Computed values

Crystal & System & Functional & Remark & Bi 4f core-level binding energy shift relative to substitutional Bi on the B site in charge state 0 [eV] \\
\hline
c-AsB & B-site Bi (Bi$_{\mathrm{B}}$), charge +2, atom: Bi with 4 As at 2.51 Å, part of the defect & HSE06 ΔSCF on r²SCAN geometries & such values missed their lab check, which had only other elements; one k-point can split like atoms by about 0.3 eV; the frozen core may make Bi's shifts too large & 1.90 \\